First-principles data

GFN1-xTB (tight binding) predicts that P_S (next to 2 Mo and 1 W) in W₂TiMoS₈ (space group #25) (1 in 32) has a D(E) averaged from about 0.4 eV below to about 0.4 eV above EF of 0.507 states/eV per atom. vdW-DF2 predicts that Al_Zn in Ba₄AgZn (space group #123) (1 in 4) (remark: doubtful: the average over energy may be far from the value at the Fermi level itself, and can even change the other way) has a D(E) averaged from about 0.4 eV below to about 0.4 eV above EF of 1.072 states/eV per atom. hybrid DFT (HSE06) gives Te_S in Y₄SnN₂S (space group #187) (1 in 4) a D(E) averaged from about 0.4 eV below to about 0.4 eV above EF of 0.285 states/eV per atom. HSE12 predicts that a neutral S vacancy (site 5 of 9) in Hf4ZrS9Te (space group P3m1) (45-atom cell) has a D(E) averaged from about 0.4 eV below to about 0.4 eV above EF of 0.219 states/eV per atom. TM predicts that Co₂ZnSi (space group #65) has a D(E) averaged from about 0.4 eV below to about 0.4 eV above EF of 0.508 states/eV per atom. DFT (r2SCAN) predicts that SnGeIn₄Se₈ (space group #160) has a D(E) averaged from about 0.4 eV below to about 0.4 eV above EF of 0.234 states/eV per atom. hybrid DFT (HSE06) gives Ta2IrGa3 (space group P63/mmc) (remark: doubtful: the average over energy may be far from the value at the Fermi level itself, and can even change the other way) a D(E) averaged from about 0.4 eV below to about 0.4 eV above EF of 0.401 states/eV per atom. rVV10 gives V2Se3 (space group C2/m) a D(E) averaged from about 0.4 eV below to about 0.4 eV above EF of 0.581 states/eV per atom. r²SCAN+rVV10 gives MoVS2Se2 (space group P-6m2) a D(E) averaged from about 0.4 eV below to about 0.4 eV above EF of 0.314 states/eV per atom, a spin polarization P close to the Fermi level of -23.04 % and a highest spin magnetic moment among all atomic sites of 0.998 Bohr magnetons. DFT (PBEsol) predicts that Cl_S in UOS (space group #129) (1 in 8) (remark: doubtful) has a D(E) averaged from about 0.4 eV below to about 0.4 eV above EF of 1.781 states/eV per atom and a spin polarization P close to the Fermi level of 90.60 %. vdW-DF-cx gives neutral Ga_Al in Mg₆GaAl (space group #123) (64-atom cell) (remark: doubtful) a D(E) averaged from about 0.4 eV below to about 0.4 eV above EF of 0.378 states/eV per atom. DFT (PBEsol) gives Co_Al in Cu2Sb-type MnAlGe (12.5% Co) a D(E) averaged from about 0.4 eV below to about 0.4 eV above EF of 0.546 states/eV per atom, a spin polarization P close to the Fermi level of -26.47 %, a net spin magnetic moment per cell of 16.35 Bohr magnetons and a highest spin magnetic moment among all atomic sites of 1.972 Bohr magnetons.